## monoclinic MoNbS6V (Cm)
rev-vdW-DF2 results
unit cell dimension a: 16.70 Å
unit cell dimension b: 3.219 Å
c-axis lattice parameter: 6.246 Å
density ρ: 4.483 g/cm3
mean distance to the closest neighbouring atom: 2.381 Å
lattice angle β of the conventional cell: 107.5 degrees

## monoclinic IrNi5 (C2/m), ε_[001] = +1.6%, uniaxial
MS-PBEl results
near-Fermi-level density of states (DOS, window half-width ≈ 0.2 eV): 1.236 states/eV per atom
spin polarization ratio near the Fermi energy: -47.47 %
maximum site-projected spin moment: 0.828 Bohr magnetons